Within PET-OMAD-S (machine-learned potential), the (010) surface of PbSiGe2 (Cm, #8) (6.3 Å film) is found to have a surface energy γ of 0.61 J m⁻².
A neutral vacant barium site (VBa) in rock-salt barium monosulfide (32-atom cell, Ba-rich) was studied in DFT-PBE, where its formation energy equals 7.02 eV.
The (10-11) surface of Li6TeO6 (R-3) (5.0 Å film) was studied in DFT-PBE, where its E_vac − E_CBM equals 2.08 eV.
Within HSE03, ordered Sc0.75In0.25N (Cmmm, #65) is found to have a calculated widest band gap in the vicinity of the Fermi level of 1.663 eV and a calculated ε(lowest unoccupied) − ε(highest occupied) of 1.663 eV.